Simulation summary

Task: estimate the HSE06 result for the point defect As_Ru in CsCl-type TiRu (1/16 substitution).
Answer: average DOS within approximately ±0.4 eV of the Fermi level 0.299 states/eV per atom

Task: estimate the PBEsol result for SrMgPd2Ga [I-4m2].
Answer: average DOS within approximately ±0.4 eV of the Fermi level 0.450 states/eV per atom

Q: What does WC give for CaZnGa3 [I-4m2]?
A: The average DOS within approximately ±0.4 eV of the Fermi level is 0.223 states/eV per atom.

Q: What does rev-vdW-DF2 give for La2IrGe3 [P6/mmm]?
A: The average DOS within approximately ±0.4 eV of the Fermi level is 0.437 states/eV per atom.

Task: estimate the r2SCAN+SOC result for Cd substituting for Al (next to 7 Al and 5 W) in W2MoAl8 [C2/m] (1 in 24).
Answer: average DOS within approximately ±0.4 eV of the Fermi level 0.230 states/eV per atom

Task: estimate the r2SCAN+rVV10 result for the point defect Cr_Mo (8-fold site) in Ti2Mo3 [R-3m] (1/21 substitution).
Answer: average DOS within approximately ±0.4 eV of the Fermi level 0.982 states/eV per atom

Q: What does r2SCAN give for MgCd2Sn2Se5 [Cm]?
A: The average DOS within approximately ±0.4 eV of the Fermi level is 0.045 states/eV per atom.

Task: estimate the r2SCAN-L result for Cr2Pd5Pt [I4/mmm] (remark: not the ground state).
Answer: average DOS within approximately ±0.4 eV of the Fermi level 1.212 states/eV per atom, spin polarisation in the vicinity of the Fermi level 43.70 % and maximum local spin moment 2.998 Bohr magnetons